Computed values

crystal  symmetry  functional  remark  result
Cs2AgF8  C2/m  r²SCAN shifted to the HSE06 gap  -  computed absorption edge offset above Eg 0.04 eV; direct absorption onset at α = 10 μm⁻¹ 1.78 eV; α_direct at λ = 589 nm 14 per μm; limiting efficiency of a 0.5-micrometre-thick solar cell based on the direct absorption spectrum 28.9 %
Tl3TaSeS3  R3m  r²SCAN shifted to the HSE06 gap + spin-orbit coupling  -  computed absorption edge offset above Eg 0.18 eV; direct absorption onset at α = 10 μm⁻¹ 3.01 eV; α_direct at λ = 589 nm 0.00 per μm; limiting efficiency of a 0.5-micrometre-thick solar cell based on the direct absorption spectrum 10.2 %
BiPoCl  P3m1  r²SCAN+rVV10 shifted to the HSE06 gap  -  computed absorption edge offset above Eg 0.32 eV; direct absorption onset at α = 10 μm⁻¹ 2.23 eV; α_direct at λ = 589 nm 6.9 per μm; limiting efficiency of a 0.5-micrometre-thick solar cell based on the direct absorption spectrum 25.9 %
Sr17Ge6N14  P-1  r²SCAN shifted to the HSE06 gap  -  computed absorption edge offset above Eg 0.38 eV; direct absorption onset at α = 10 μm⁻¹ 1.55 eV; α_direct at λ = 589 nm 22 per μm; limiting efficiency of a 0.5-micrometre-thick solar cell based on the direct absorption spectrum 13.8 %
K2UOS3  Immm  r²SCAN+rVV10 shifted to the HSE06 gap  -  computed absorption edge offset above Eg 0.04 eV; direct absorption onset at α = 10 μm⁻¹ 2.04 eV; limiting efficiency of a 0.5-micrometre-thick solar cell based on the direct absorption spectrum 28.2 %
Na6WP4  P6_3mc  r²SCAN shifted to the HSE06 gap  -  computed absorption edge offset above Eg 0.04 eV; direct absorption onset at α = 10 μm⁻¹ 2.07 eV; α_direct at λ = 589 nm 16 per μm; limiting efficiency of a 0.5-micrometre-thick solar cell based on the direct absorption spectrum 23.9 %
LiInSnSe4  I-4  r²SCAN+rVV10 shifted to the HSE06 gap  -  computed absorption edge offset above Eg 0.07 eV; direct absorption onset at α = 10 μm⁻¹ 2.93 eV; α_direct at λ = 589 nm 0.00 per μm; limiting efficiency of a 0.5-micrometre-thick solar cell based on the direct absorption spectrum 14.9 %
TlNdSe2  R-3m  r²SCAN+rVV10 shifted to the HSE06 gap  4f levels left out  computed absorption edge offset above Eg 0.90 eV; direct absorption onset at α = 10 μm⁻¹ 3.32 eV; α_direct at λ = 589 nm 0.00 per μm; limiting efficiency of a 0.5-micrometre-thick solar cell based on the direct absorption spectrum 6.7 %
Sr11Ru4O24  I4_1/a  r²SCAN shifted to the HSE06 gap  -  computed absorption edge offset above Eg 0.07 eV; direct absorption onset at α = 10 μm⁻¹ 1.40 eV; α_direct at λ = 589 nm 4.8 per μm; limiting efficiency of a 0.5-micrometre-thick solar cell based on the direct absorption spectrum 30.5 %
Cs3Sm3PuS8  R-3m  r²SCAN+rVV10 shifted to the HSE06 gap  4f levels left out  computed absorption edge offset above Eg 0.19 eV; direct absorption onset at α = 10 μm⁻¹ 3.95 eV; α_direct at λ = 589 nm 0.16 per μm; limiting efficiency of a 0.5-micrometre-thick solar cell based on the direct absorption spectrum 17.1 %
BaZr4N6  Cmcm  r²SCAN shifted to the HSE06 gap  -  computed absorption edge offset above Eg 0.10 eV; direct absorption onset at α = 10 μm⁻¹ 2.36 eV; α_direct at λ = 589 nm 2.5 per μm; limiting efficiency of a 0.5-micrometre-thick solar cell based on the direct absorption spectrum 28.0 %
C15H13Cl2NOS  P-1  r²SCAN+rVV10 shifted to the HSE06 gap  -  computed absorption edge offset above Eg 0.07 eV; direct absorption onset at α = 10 μm⁻¹ 2.45 eV; α_direct at λ = 589 nm 0.00 per μm; limiting efficiency of a 0.5-micrometre-thick solar cell based on the direct absorption spectrum 11.8 %
HgPoCl  C2/m  r²SCAN shifted to the HSE06 gap + spin-orbit coupling  -  computed absorption edge offset above Eg 0.20 eV; direct absorption onset at α = 10 μm⁻¹ 0.85 eV; α_direct at λ = 589 nm 28 per μm; limiting efficiency of a 0.5-micrometre-thick solar cell based on the direct absorption spectrum 17.2 %
CsMo2O3(PO4)2  P2_1/c  r²SCAN+U shifted to the HSE06 gap  -  computed absorption edge offset above Eg 0.51 eV; direct absorption onset at α = 10 μm⁻¹ 4.11 eV; α_direct at λ = 589 nm 0.00 per μm; limiting efficiency of a 0.5-micrometre-thick solar cell based on the direct absorption spectrum 4.1 %
K2NaAs  P63/mmc  r²SCAN+rVV10 shifted to the HSE06 gap  -  computed absorption edge offset above Eg 0.21 eV; direct absorption onset at α = 10 μm⁻¹ 2.11 eV; α_direct at λ = 589 nm 9.9 per μm; limiting efficiency of a 0.5-micrometre-thick solar cell based on the direct absorption spectrum 22.4 %
UHSI  R3m  r²SCAN+rVV10 shifted to the HSE06 gap  -  computed absorption edge offset above Eg 0.28 eV; direct absorption onset at α = 10 μm⁻¹ 2.71 eV; α_direct at λ = 589 nm 0.00 per μm; limiting efficiency of a 0.5-micrometre-thick solar cell based on the direct absorption spectrum 8.2 %